Computed values

| Crystal | Symmetry | expt. | Functional | Lattice thermal conductivity along a at 300 K by the Boltzmann equation in HSE06 [W/(m K)] | Lattice thermal conductivity along b at 300 K by the Boltzmann equation in HSE06 [W/(m K)] | Lattice thermal conductivity along c at 300 K by the Boltzmann equation in HSE06 [W/(m K)] | Free path beyond which half of the heat is carried at 300 K by the Boltzmann equation in HSE06 [nm] | Mean lattice thermal conductivity with one isotope of each element at 300 K by the Boltzmann equation in HSE06 [W/(m K)] | Share of the heat-carrying phonons' scattering that is by four-phonon collisions at 300 K by the Boltzmann equation in HSE06 [%] |
|---|---|---|---|---|---|---|---|---|---|
| alpha-Al2O3 | R-3c | thermal conductivity 0.3 W/(cm K) (corundum, in the basal plane, 298 K), thermal conductivity 35 W/(m K) (sapphire, single crystal, along c, 311 K, high vacuum apparatus) | DFT-HSE06 | 34.53 | 34.53 | 38.11 | 49.0 | 35.77 | 3.1 |